{"compound": "bare (101̄0) face of beta-Si₃N₄", "system": "surface N atom (bonded to H and 2 Si; donating an H bond to N; level with the adsorbate-free surface's top heavy atom) beside reacted aniline (split into C6H6N (on Si) and H (on N)), θ = 0.76 nm⁻²", "method": "HSE06 ΔSCF on r2SCAN+rVV10 geometries", "remark": "its lab check passed, but had no case like this; other products may be lower", "core-level N 1s binding energy (from the vacuum level of the adsorbate-free surface, calibrated to one measured line) [eV]": 403.35, "core-level N 1s binding-energy shift (relative to the substrate's own line) [eV]": -0.24}
{"compound": "(101)-oriented α-cristobalite SiO₂ with surface concentrations of 2.4 × 10¹⁴ OSi(CH3)3/cm² and 2.4 × 10¹⁴ OH/cm²", "system": "N atom (in a molecule with no bond to the surface; bonded to H and 2 C) of intact adsorbed imidazole, θ = 0.61 nm⁻²", "method": "HSE06 ΔSCF on r2SCAN+rVV10 geometries", "remark": "its lab check passed, but had no case like this; one of several forms of this termination", "core-level N 1s binding energy (from the vacuum level of the adsorbate-free surface, calibrated to one measured line) [eV]": 406.01}
{"compound": "clean cubic TaN(100) in a distorted geometry", "system": "surface N atom (bonded to 4 Ta, and to Hf of the adsorbate; 0.2 Å above the adsorbate-free surface's top heavy atom) beside intact adsorbed Hf(NEtMe)4, θ = 0.65 nm⁻²", "method": "r2SCAN ΔSCF on r2SCAN+rVV10 geometries", "remark": "its lab check passed, but had no case like this; the thin slab distorts; the surface is metastable, as it has a lower form; the slab is probably too thin, so it may be 0.4 eV off", "core-level N 1s binding energy (from the Fermi level, calibrated to one measured line) [eV]": 397.83, "core-level N 1s binding-energy shift (relative to the substrate's own line) [eV]": -0.59, "initial-state part of the N 1s shift (relative to the substrate's own line) [eV]": -0.72, "final-state (screening) part of the N 1s shift (relative to the substrate's own line) [eV]": 0.13}
{"compound": "GaN(101̄0) surface with every topmost Ga capped by one NH₂ and every topmost N by one H", "system": "N atom (in CH5GaN; bonded to 2 H and Ga; accepting 2 H bonds from N) of the adsorbed product of the step N-GaMe2* + NH3 → N-GaMe(NH2)* + CH4 (earlier: GaMe3 binds at N-H and loses Me as CH4), θ = 1.01 nm⁻²", "method": "r2SCAN ΔSCF on r2SCAN+rVV10 geometries", "remark": "its lab check passed, but had no case like this; the product may have lower forms", "core-level N 1s binding energy (from the vacuum level of the adsorbate-free surface, calibrated to one measured line) [eV]": 402.02, "core-level N 1s binding-energy shift (relative to the substrate's own line) [eV]": 0.95, "initial-state part of the N 1s shift (relative to the substrate's own line) [eV]": -0.54, "final-state (screening) part of the N 1s shift (relative to the substrate's own line) [eV]": 1.49}
{"compound": "fluorine-terminated m-HfO₂(001) with a bridging F density of 7.6 nm⁻²", "system": "N atom (bonded to 2 H and C, and to Hf of the surface; donating an H bond to O) of intact adsorbed aniline, θ = 0.95 nm⁻²", "method": "r2SCAN ΔSCF on r2SCAN+rVV10 geometries", "remark": "its lab check passed, but had no case like this; one of several forms of this termination; the surface is metastable, as it has a lower form", "core-level N 1s binding energy (from the vacuum level of the adsorbate-free surface, calibrated to one measured line) [eV]": 405.91}